| Crystal | Space group | System | Method | Result |
|---|---|---|---|---|
| Y2C3N6 | C2/m | +1.2% biaxial strain in the (001) plane | r2SCAN meta-GGA | longest distance from N to its first shell of neighbours 1.240 Å; strain normal to the (001) plane -0.412 % |
| CH2N4 | P1 | under an applied pressure of 6 GPa | rVV10 | longest distance from N to its first shell of neighbours 1.363 Å; change in volume -18.37 % |
| MoN2F4 | P-1 | at 2 GPa | r²SCAN+rVV10 | longest distance from N to its first shell of neighbours 1.093 Å; change in volume -10.50 % |
| GaAlB2N4 | Pm | under biaxial strain of +1.5% in the (010) plane | r2SCAN meta-GGA | longest distance from N to its first shell of neighbours 1.685 Å; strain normal to the (010) plane -0.616 % |
| CN | Pnnm | under biaxial strain of +0.8% in the (010) plane | r2SCAN meta-GGA | longest distance from N to its first shell of neighbours 1.485 Å; strain normal to the (010) plane -0.427 % |
| B2NP | Pmn2_1 | uniaxial strain ε = -0.75% along [010] | r2SCAN meta-GGA | longest distance from N to its first shell of neighbours 1.722 Å; mean transverse strain 0.108 % |
| baddeleyite-type NbNO | P21/c | +1.5% biaxial strain in the (010) plane | r2SCAN meta-GGA | longest distance from N to its first shell of neighbours 2.239 Å; strain normal to the (010) plane -0.952 % |
| ScInAl2N4 | C2/m | under an applied pressure of 4 GPa | r2SCAN meta-GGA | longest distance from N to its first shell of neighbours 2.258 Å; change in volume -1.660 % |